First-principles data

crystal & space group & system & method & remark & result \\
\hline
Hg4SeS3 & Pmn21 & (010) surface & r²SCAN+rVV10 & - & surface energy σ 0.3 J/m2 \\
Sr5In4 & C2/m & - & DFT (r2SCAN) & - & net magnetization 0.0 μ_B/atom \\
TmMg7B16 & P6/mmm & - & DFT (r2SCAN) & - & rigidity modulus 128 GPa; tensile modulus 302 GPa \\
SrZn12 & P6/mmm & - & DFT (r2SCAN) & - & V/N 16 Å³/atom \\
Ni8Ru & I4/mmm & (411) facet & DFT (r2SCAN) & - & WF 4.7 eV \\
LuGe2 & Cmcm & substrate: Ge(001) & DFT (r2SCAN) & - & epitaxial strain on Ge(001) (best simple match) 4.4 %; area of the smallest cell lattice-matched to germanium (001) to within 2% 64 Å² \\
ThTiO4 & I41/a & gap: HSE06, wavelength: 589, thickness: 500 & an independent-particle absorption spectrum (r²SCAN, shifted to HSE06's gap) & - & calculated absorption onset relative to the band gap 0.11 eV; n(589 nm) 2.15; birefringence value (Δn) at λ = 589 nm 0.075 \\
YPaAs2 & R-3m & - & DFT (r2SCAN) & - & incompressibility 88 GPa \\
monoclinic ZnMoO4 & - & - & r²SCAN+rVV10 & - & net magnetization 0.0 μ_B/atom \\
Fe2MnSi & P4_2/mmc & - & DFT (r2SCAN) & - & theoretical density 6.91 g/cm³; energy relative to the most stable decomposition products 118 meV atom⁻¹; atomization energy per atom 4.45 eV per atom; total density of states (TDOS) at EF 0.72 per eV per atom \\
BaBe12B & Fm-3c & - & DFT (r2SCAN) & - & rigidity modulus 99 GPa; tensile modulus 221 GPa \\
orthorhombic YCrO3 & - & - & r²SCAN+U & - & calculated Eg (direct) 3.05 eV \\
LaCo2Al9 & P6/mmm & - & DFT (r2SCAN) & - & formation energy per atom -0.2 eV per atom \\
CaBe31Te32 & P-43m & - & DFT (r2SCAN) & - & calculated Eg 2.4 eV \\
In2S & P6_3/mmc & (10-12) facet & DFT (r2SCAN) & perhaps lowered by a distortion & surface energy σ 0.2 J/m2 \\
Zr2IrAl3 & R-3m & (11-23) facet & DFT (r2SCAN) & - & WF 4.0 eV \\
MgZn3AlAsS4 & P1 & - & DFT (r2SCAN) & - & theoretical density 3.59 g/cm³; energy relative to the most stable decomposition products 21 meV atom⁻¹; atomization energy per atom 3.47 eV per atom \\
Sr4Pb4FeAl3V4O24 & P-43m & - & hybrid DFT (HSE06) & - & V/N 11 Å³/atom \\
BaIrSi3 & I4mm & compare: mixture & RPBE & - & V0 (RPBE) 19.90 Å³/atom; RPBE formation energy -0.497 eV per atom \\
wolframite-type GaTaO4 & P2/c & (010) surface, on: cation & DFT (r2SCAN) & - & E_ads(H2O) on a metal or metalloid ion -0.96 eV; E_ads(NH3) on a metal or metalloid ion -1.14 eV; ΔΔE_ads(H2O − NH3) at a metal/metalloid ion site 0.18 eV \\
ordered MgBe3Te1.5Se2.5 & P1 & - & hybrid DFT (HSE06) & - & calculated Eg 3.5 eV \\
Y2PdAu3 & P4mm & - & DFT (LDA) & - & rigidity modulus 45 GPa; tensile modulus 122 GPa \\
NdGaO3 & Pnma & - & DFT (r2SCAN) & 4f moments left out & net magnetization 0.0 μ_B/atom \\
RuIrP2 & P21/m & - & DFT (r2SCAN) & - & V/N 14 Å³/atom \\
Mg3Be4Te7 & C2 & - & DFT (r2SCAN) & - & incompressibility 48 GPa \\
Pd5Sb3 & C2/c & (011) facet & DFT (r2SCAN) & - & surface energy σ 0.7 J/m2 \\
Pd3Sn2Ge & Pnma & (001) facet, slab: large & RPBE & - & DFT-RPBE adsorption energy E_ads of H 0.24 eV; ΔE_CO* (RPBE) -0.70 eV; difference in adsorption energy (H minus CO) calculated with the RPBE functional 0.94 eV \\
CoGa5(BO3)6 & P321 & - & hybrid DFT (HSE06) & - & calculated Eg 3.9 eV \\
Pb2As2O7 & C2 & (110) facet & DFT (r2SCAN) & - & surface energy σ 0.4 J/m2 \\
ZnBeSnSiN4 & I-4 & (102) surface & DFT (r2SCAN) & may be polar & surface energy σ 2.2 J/m2 \\
V4CoNi3Cu4 & P-1 & - & DFT (r2SCAN) & - & theoretical density 8.21 g/cm³; energy relative to the most stable decomposition products 61 meV atom⁻¹; atomization energy per atom 4.48 eV per atom; total density of states (TDOS) at EF 0.70 per eV per atom \\
GaRhO3 & R-3 & - & DFT (r2SCAN) & - & calculated Eg 1.8 eV \\